Computed values

Compound & Symmetry & System & Method & Remark & Substitution energy E_sub [eV] \\
\hline
Cu3In & No. 12 & Ga_In, 1 in every 8 substituted & PET-OMAD-S (machine-learned potential) & - & -0.47 \\
La2Au4GaGe3 & No. 115 & Tl_Ga, 1 in every 4 substituted & AM05 & doubtful: it includes the strain energy of another functional's geometry & 1.08 \\
Pd9Au2Zn & No. 123 & Ag_Pd (site 2 of 4), 1 in every 36 substituted & HSE06 hybrid DFT & doubtful: it includes the strain energy of another functional's geometry & -0.17 \\
ordered Ge0.5SiSn0.5C & No. 25 & B_C (next to 4 Si), 1 in every 8 substituted & r2SCAN meta-GGA & - & 0.36 \\
TiHf2TaSe8 & P2/m & Bi substituting for Hf (site 1 of 2), 1 in 4 & SCAN+rVV10 & doubtful: it includes the strain energy of another functional's geometry & 4.91 \\
anti-CdI2-type Ti2O & P-3m1 & B substituting for O, 1 in 9 & GGA-PBEsol & - & 4.66 \\
L12 TaRh3 & - & vanadium substitutional on tantalum, 1 in every 8 substituted & HSE06 hybrid DFT & doubtful: it includes the strain energy of another functional's geometry & 1.33 \\
Hf2TaS4Se2 & No. 164 & Sb_S (site 2 of 2), 1 in every 16 substituted & r2SCAN+D3(BJ) & - & 3.39 \\
calcium iridate (CaIrO3) & No. 182 & Rh_Ir, 1 in every 6 substituted & r2SCAN+SOC & - & -0.41 \\
In3Ga3As2Sb4 & No. 156 & Al_In (site 1 of 3), 1 in every 9 substituted & GGA-PBEsol & - & -0.28 \\
SrCo3Ge2 & No. 191 & Al_Ge, 1 in every 12 substituted & GGA-PBEsol & - & 0.47 \\
Au3Sb2 & R-3m & Pb substituting for Sb, 1 in 14 & r2SCAN meta-GGA & - & -0.15 \\
B2 rhodium aluminide & - & Pt_Rh, 1 in every 16 substituted & PET-OMat-S (machine-learned potential) & - & 0.46 \\
ordered Hf0.5Ti1.5CN & No. 99 & Mo_Ti (site 1 of 3), 1 in every 12 substituted & HSE06 hybrid DFT & doubtful: it includes the strain energy of another functional's geometry & 3.19 \\
HfRhNi2 & No. 123 & Co_Rh, 1 in every 8 substituted & N12 & doubtful: it includes the strain energy of another functional's geometry & 0.77 \\
TiRh4Zn2Ge & No. 123 & Pb_Ge, 1 in every 4 substituted & HSE06 hybrid DFT & - & 1.77 \\
Cs3SbTe3 & No. 160 & Pb_Sb, 1 in every 4 substituted & GGA-PBEsol & - & 0.51 \\
SbSnPS6 & No. 146 & Cd_Sb, 1 in every 4 substituted & PET-OMat-S (machine-learned potential) & - & -0.32 \\
Ba2Au4Ga3Sn & No. 21 & In_Au (site 2 of 3), 1 in every 12 substituted & PET-OMat-S (machine-learned potential) & - & 0.55 \\
ZrIr2Ni & No. 123 & Co_Ni, 1 in every 8 substituted & HSE06 hybrid DFT & doubtful: it includes the strain energy of another functional's geometry & 0.60 \\
MnAu4Al2 & No. 139 & Mg_Mn, 1 in every 4 substituted & DFT-LDA & doubtful: it includes the strain energy of another functional's geometry & -1.08 \\
niobium diboride (NbB2) & No. 164 & Si_Nb, 1 in every 18 substituted & r2SCAN+D3(BJ) & - & 5.23 \\
In4Al3P4As3 & Cm & S substituting for As (site 2 of 3), 1 in 9 & r2SCAN+SOC & doubtful: it includes the strain energy of another functional's geometry & 0.24 \\
MgCu2SiSe4 & Pmn21 & Au substituting for Si, 1 in 4 & MACE-MPA-0 (machine-learned potential) & - & 2.12 \\
rubidium tetracyanoborate (RbBC4N4) & No. 88 & Ge_B, 1 in every 4 substituted & r2SCAN+rVV10 & doubtful: the cell's symmetry or starting geometry may have kept it from a lower structure & 4.55 \\
MgBi4O8 & P-1 & N substituting for O (next to 3 Bi), 1 in 16 & DFT-LDA & doubtful: it includes the strain energy of another functional's geometry & 3.89 \\
ordered Sb2S0.5Te2.5 & No. 6 & Br_Te (site 2 of 5), 1 in every 20 substituted & HSE06+D3(BJ) & doubtful: it includes the strain energy of another functional's geometry & -0.29 \\
ordered Cs1.5Rb0.5CuP & No. 6 & As_P (10-fold site), 1 in every 8 substituted & DFT-LDA & doubtful: it includes the strain energy of another functional's geometry & -0.02 \\
Ba4Hf3S10 & No. 139 & Bi_Hf (site 2 of 2), 1 in every 6 substituted & r2SCAN meta-GGA & - & 6.32 \\
SrGaP & No. 62 & As_P, 1 in every 8 substituted & HSE06 hybrid DFT & doubtful: it includes the strain energy of another functional's geometry & -0.02 \\
Na5InS4 & No. 11 & Al_In, 1 in every 4 substituted & r2SCAN meta-GGA & - & -1.36 \\
Ta3WIr4 & No. 47 & Pd_Ir (next to 4 Ir, 6 Ta and 2 W), 1 in every 16 substituted & r2SCAN meta-GGA & - & 0.66 \\